- monoclinic Ba2 Ir3 Ni1 O12 in C2/m: r²SCAN+U number of electrons in occupied 2p states per O atom 4.9, band center ε_2p − E_F of occupied O states -3.72 eV
- monoclinic C3 Ge3 Mo4 V2 in C2/c: r2SCAN number of electrons in occupied 4p states per Ge atom 2.7, band center ε_4p − E_F of occupied Ge states -3.85 eV, number of electrons in occupied 2p states per C atom 3.2, band center ε_2p − E_F of occupied C states -5.32 eV
- monoclinic C10H14O3S2 in P21: r²SCAN+rVV10 number of electrons in occupied 2p states per C atom 2.9, VBM-referenced center of mass of the occupied C 2p partial DOS -5.30 eV, number of electrons in occupied 1s states per H atom 0.6, VBM-referenced center of mass of the occupied H 1s partial DOS -5.83 eV, number of electrons in occupied 2p states per O atom 4.8, VBM-referenced center of mass of the occupied O 2p partial DOS -3.66 eV
- monoclinic In2 Rh3 Zn2 in C2/m: r2SCAN number of electrons in occupied 4d states per Rh atom 8.6, band center ε_4d − E_F of occupied Rh states -2.04 eV, number of electrons in occupied 3d states per Zn atom 10, band center ε_3d − E_F of occupied Zn states -7.05 eV, number of electrons in occupied 5s states per In atom 1.1, band center ε_5s − E_F of occupied In states -6.32 eV
- monoclinic Bi6 Ir1 Rh1 in C2/m: r²SCAN+rVV10 number of electrons in occupied 6p states per Bi atom 3.1, band center ε_6p − E_F of occupied Bi states -2.70 eV
- monoclinic CH8CuN2O5P2 in C2/c: r²SCAN+rVV10 number of electrons in occupied 2p states per N atom 4.2, VBM-referenced center of mass of the occupied N 2p partial DOS -5.90 eV, number of electrons in occupied 1s states per H atom 0.8, VBM-referenced center of mass of the occupied H 1s partial DOS -6.65 eV, number of electrons in occupied 3d states per Cu atom 9.2, VBM-referenced center of mass of the occupied Cu 3d partial DOS -2.25 eV
- triclinic C13H18N2O6 in P-1: r²SCAN+rVV10 number of electrons in occupied 2p states per N atom 3.7, VBM-referenced center of mass of the occupied N 2p partial DOS -5.40 eV
- triclinic Cr1 N1 O5 Ta2 in P1: r²SCAN+U number of electrons in occupied 3d states per Cr atom 4.1, VBM-referenced center of mass of the occupied Cr 3d partial DOS -2.42 eV, number of electrons in occupied 5d states per Ta atom 2.3, VBM-referenced center of mass of the occupied Ta 5d partial DOS -4.58 eV, number of electrons in occupied 2p states per O atom 4.9, VBM-referenced center of mass of the occupied O 2p partial DOS -3.78 eV
- monoclinic ordered TlHg0.5Cd0.5F3 in C2/m: r2SCAN number of electrons in occupied 6s states per Tl atom 1.9, VBM-referenced center of mass of the occupied Tl 6s partial DOS -1.94 eV, number of electrons in occupied 6p states per Tl atom 0.4, VBM-referenced center of mass of the occupied Tl 6p partial DOS -2.71 eV, number of electrons in occupied 5d states per Hg atom 9.9, VBM-referenced center of mass of the occupied Hg 5d partial DOS -4.03 eV
- rhombohedral Fr1 O3 Sb1 in R-3: r²SCAN+rVV10 number of electrons in occupied 5s states per Sb atom 0.7, VBM-referenced center of mass of the occupied Sb 5s partial DOS -7.26 eV, number of electrons in occupied 5p states per Sb atom 1.1, VBM-referenced center of mass of the occupied Sb 5p partial DOS -3.68 eV, number of electrons in occupied 2p states per O atom 5.1, VBM-referenced center of mass of the occupied O 2p partial DOS -1.62 eV
- MgZnTe2 in Pmn21: r²SCAN+rVV10 number of electrons in occupied 3d states per Zn atom 10, VBM-referenced center of mass of the occupied Zn 3d partial DOS -6.57 eV, number of electrons in occupied 5s states per Te atom 1.9, VBM-referenced center of mass of the occupied Te 5s partial DOS -10.57 eV, number of electrons in occupied 5p states per Te atom 5.2, VBM-referenced center of mass of the occupied Te 5p partial DOS -1.91 eV
- AgIn(HPO4)2 in P21/c: r2SCAN number of electrons in occupied 4d states per Ag atom 9.9, VBM-referenced center of mass of the occupied Ag 4d partial DOS -1.03 eV, number of electrons in occupied 5s states per In atom 0.5, VBM-referenced center of mass of the occupied In 5s partial DOS -7.36 eV, number of electrons in occupied 5p states per In atom 0.8, VBM-referenced center of mass of the occupied In 5p partial DOS -5.66 eV
- Heusler SmAu2In: r2SCAN number of electrons in occupied 5p states per In atom 2.4, band center ε_5p − E_F of occupied In states -2.90 eV
- hexagonal Cu3 Hf3 Ni2 in P-62m: r2SCAN number of electrons in occupied 5d states per Hf atom 3.2, band center ε_5d − E_F of occupied Hf states -2.67 eV, number of electrons in occupied 3d states per Ni atom 8.8, band center ε_3d − E_F of occupied Ni states -2.66 eV, number of electrons in occupied 3d states per Cu atom 9.7, band center ε_3d − E_F of occupied Cu states -3.33 eV
- Tl3Nd2TbTe6 in C2/m: r²SCAN+rVV10 number of electrons in occupied 6s states per Tl atom 1.9, VBM-referenced center of mass of the occupied Tl 6s partial DOS -5.33 eV, number of electrons in occupied 6p states per Tl atom 1.0, number of electrons in occupied 5d states per Nd atom 1.9, number of electrons in occupied 5d states per Tb atom 1.9, number of electrons in occupied 5s states per Te atom 1.7
- orthorhombic Au1 Cu6 Pd5 in Immm: r2SCAN number of electrons in occupied 4d states per Pd atom 9.5, band center ε_4d − E_F of occupied Pd states -2.52 eV, number of electrons in occupied 3d states per Cu atom 9.8, band center ε_3d − E_F of occupied Cu states -2.05 eV, number of electrons in occupied 5d states per Au atom 9.7, band center ε_5d − E_F of occupied Au states -4.64 eV
- hexagonal Ag1 Ga1 Y1 in P-6m2: r2SCAN number of electrons in occupied 4p states per Ga atom 2.6, band center ε_4p − E_F of occupied Ga states -2.17 eV
- hexagonal In1 S2 Ta1 in P63/mmc: r2SCAN number of electrons in occupied 5s states per In atom 1.3, band center ε_5s − E_F of occupied In states -4.70 eV, number of electrons in occupied 5p states per In atom 1.6, number of electrons in occupied 5d states per Ta atom 4.0, number of electrons in occupied 3p states per S atom 4.5, band center ε_3p − E_F of occupied S states -3.97 eV
- Na2Pb3NpSe6 in C2/m: r²SCAN+rVV10 number of electrons in occupied 4p states per Se atom 4.7, VBM-referenced center of mass of the occupied Se 4p partial DOS -2.04 eV
- rhombohedral H4 Mn1 O4 P2 in R-3: r2SCAN number of electrons in occupied 3d states per Mn atom 5.2, VBM-referenced center of mass of the occupied Mn 3d partial DOS -1.40 eV, number of electrons in occupied 1s states per H atom 1.0, VBM-referenced center of mass of the occupied H 1s partial DOS -5.91 eV, number of electrons in occupied 3p states per P atom 1.9, VBM-referenced center of mass of the occupied P 3p partial DOS -6.90 eV
- orthorhombic CH4AgClN2S in Pbca: r²SCAN+rVV10 number of electrons in occupied 4d states per Ag atom 9.9, VBM-referenced center of mass of the occupied Ag 4d partial DOS -2.66 eV, number of electrons in occupied 2p states per C atom 1.9, VBM-referenced center of mass of the occupied C 2p partial DOS -6.89 eV, number of electrons in occupied 2p states per N atom 4.0, VBM-referenced center of mass of the occupied N 2p partial DOS -6.69 eV
- Hg(AsF6)Cl in C2: r2SCAN number of electrons in occupied 5d states per Hg atom 9.9, VBM-referenced center of mass of the occupied Hg 5d partial DOS -4.43 eV, number of electrons in occupied 4s states per As atom 0.6, VBM-referenced center of mass of the occupied As 4s partial DOS -9.46 eV, number of electrons in occupied 4p states per As atom 0.9, VBM-referenced center of mass of the occupied As 4p partial DOS -5.67 eV
- orthorhombic Li2 Ni1 O4 Pb1 in Imma: r²SCAN+U number of electrons in occupied 6s states per Pb atom 0.9, VBM-referenced center of mass of the occupied Pb 6s partial DOS -7.59 eV, number of electrons in occupied 6p states per Pb atom 0.9, VBM-referenced center of mass of the occupied Pb 6p partial DOS -4.23 eV, number of electrons in occupied 3d states per Ni atom 8.2, VBM-referenced center of mass of the occupied Ni 3d partial DOS -2.70 eV
- monoclinic Ca1 Mn2 O6 Pu1 in Cm: r²SCAN+U number of electrons in occupied 2p states per O atom 5.0, band center ε_2p − E_F of occupied O states -4.18 eV
- tetragonal In5 Ru1 Y1 in P4/mmm: r2SCAN number of electrons in occupied 4d states per Y atom 2.4, band center ε_4d − E_F of occupied Y states -2.27 eV, number of electrons in occupied 4d states per Ru atom 7.6, band center ε_4d − E_F of occupied Ru states -1.84 eV, number of electrons in occupied 5s states per In atom 1.1, band center ε_5s − E_F of occupied In states -5.78 eV
- rhombohedral Al4 Ni1 O8 Zn1 in R3m: r²SCAN+U number of electrons in occupied 2p states per O atom 5.2, VBM-referenced center of mass of the occupied O 2p partial DOS -3.54 eV
- hexagonal Hf5 O1 Sn3 in P63/mcm: r2SCAN number of electrons in occupied 2p states per O atom 4.9, band center ε_2p − E_F of occupied O states -6.72 eV
- tetragonal Au2 Ba1 Ga1 Ge1 in P4/nmm: r2SCAN number of electrons in occupied 4p states per Ga atom 2.5, band center ε_4p − E_F of occupied Ga states -3.01 eV, number of electrons in occupied 4s states per Ge atom 1.7, band center ε_4s − E_F of occupied Ge states -8.22 eV, number of electrons in occupied 4p states per Ge atom 3.1, band center ε_4p − E_F of occupied Ge states -2.93 eV
- monoclinic Rb3 Sc2 Te6 Y1 in C2/m: r²SCAN+rVV10 number of electrons in occupied 4p states per Rb atom 6.0, VBM-referenced center of mass of the occupied Rb 4p partial DOS -11.48 eV, number of electrons in occupied 4d states per Y atom 1.8, number of electrons in occupied 3d states per Sc atom 1.6, number of electrons in occupied 5s states per Te atom 1.8, VBM-referenced center of mass of the occupied Te 5s partial DOS -10.28 eV
- monoclinic F8 Np2 Rb1 in C2/m: r²SCAN+U number of electrons in occupied 2p states per F atom 5.5, VBM-referenced center of mass of the occupied F 2p partial DOS -5.41 eV
- rhombohedral C2 Mg1 O6 Tl2 in R-3: r²SCAN+rVV10 number of electrons in occupied 6s states per Tl atom 1.7, VBM-referenced center of mass of the occupied Tl 6s partial DOS -3.31 eV, number of electrons in occupied 6p states per Tl atom 0.7, VBM-referenced center of mass of the occupied Tl 6p partial DOS -3.37 eV, number of electrons in occupied 2p states per C atom 1.4, VBM-referenced center of mass of the occupied C 2p partial DOS -6.68 eV
- trigonal Hf2 Mg1 Pd3 in P-3m1: r2SCAN number of electrons in occupied 5d states per Hf atom 2.9, band center ε_5d − E_F of occupied Hf states -2.85 eV, number of electrons in occupied 4d states per Pd atom 9.2, band center ε_4d − E_F of occupied Pd states -3.90 eV